Computed values

r²SCAN predicts that tetragonal La2ZrN2Te2 (I4/mmm, tetragonal) has a mean net atomic charge of La from Bader analysis of 1.81 e, a mean net atomic charge of Zr from Bader analysis of 2.20 e, a mean net atomic charge of N from Bader analysis of -1.78 e and a mean net atomic charge of Te from Bader analysis of -1.14 e. r²SCAN predicts that Ba2In2Si3O10S (Pca21) has a formation energy from the elements of -2.75 eV/atom. r²SCAN predicts that monoclinic Cs4TlPu3O12 (C2/m, monoclinic) has a magnetic moment of 0.15 μB per atom. r²SCAN predicts that orthorhombic Sc4SnGeC (Cmcm, orthorhombic) has a Vzz(C) of 0.91 ×10²¹ V/m² and a C quadrupolar asymmetry parameter ηQ of 0.01. r2SCAN+rVV10 gives tetragonal BaMgSb2 (P4/nmm, tetragonal) an unscreened intraband plasma energy of 4.14 eV, a smallest principal Drude plasma energy ħω_p of 0.12 eV, an energy of the lowest plasmon mode of 1.72 eV, an onset of interband transitions of 0.39 eV, a transparency bandwidth above the plasmon resonance of 0.00 eV and an αs (opaque sample) of 56 %. r²SCAN gives monoclinic Pd4Cu3 (C2/m, monoclinic) a first-neighbor distance r(Pd–Cu) of 2.48 angstrom and a dNN(Cu–Cu) of 2.50 angstrom. r2SCAN shifted to the HSE06 gap predicts that tetragonal Li2BaZrS4 (I-42m, tetragonal) has an E_onset (direct absorption, α = 1/μm) of 3.92 eV, a calculated blueshift of the absorption onset from the bandgap of 0.30 eV, an E_onset (direct absorption, α = 10/μm) of 4.18 eV, a direct absorption coefficient at 589 nm of 0.00 per μm and an ideal solar cell efficiency η (thickness L = 0.5 μm, direct absorption) of 0.1 %. r²SCAN predicts that monoclinic Sr2CdUO6 (P21/c, monoclinic) has a Vzz(U) of 8.31 ×10²¹ V/m² and a U quadrupolar asymmetry parameter ηQ of 0.20. r²SCAN gives orthorhombic Ag6SnSb (Pmm2, orthorhombic) a ρλ product along the least favorable axis of 23.6 ×10⁻¹⁶ Ω m². r²SCAN gives YNi4Cu8 (I4/mmm) a ħω_p of 3.83 eV, an RMS Fermi velocity of 3.84 ×10⁵ m/s, a figure of merit ρ0λ of 14.1 ×10⁻¹⁶ Ω m², a smallest principal plasma frequency of 3.80 eV, an ωp,max of 3.84 eV and a product of bulk resistivity and mean free path (ρ0λ) along the optimal axis of 13.6 ×10⁻¹⁶ Ω m². HSE gives Fe3NiP2 (Pmc21) a calculated band gap of 0.00 eV. r2SCAN+rVV10 gives Sr3O2Cl2 (C2/m) a formation energy from the elements of -2.93 eV/atom. r²SCAN predicts that orthorhombic BaP6N12H4 (Fmm2, orthorhombic) has a mean net atomic charge of Ba from Bader analysis of 1.63 e, a mean net atomic charge of P from Bader analysis of 3.67 e, a mean net atomic charge of N from Bader analysis of -2.12 e and a mean net atomic charge of H from Bader analysis of 0.45 e. r²SCAN gives orthorhombic Li2Mg2(SO4)3 (Pbcn, orthorhombic) a first-neighbor distance r(S–O) of 1.46 angstrom, a first-neighbor distance r(Li–O) of 1.92 angstrom and a first-neighbor distance r(Mg–O) of 2.00 angstrom. r²SCAN predicts that monoclinic Ta2RhPt6 (C2/m, monoclinic) has a Ta 5d contribution to N(EF) in states per eV per Ta atom of 0.35, a Rh 4d contribution to N(EF) in states per eV per Rh atom of 0.62 and a Pt 5d contribution to N(EF) in states per eV per Pt atom of 0.39. r²SCAN gives YScMg2Pd4 (R-3m) a real part of the dielectric function at 633 nm of -3.2 and an ε″(633 nm) of 6.1.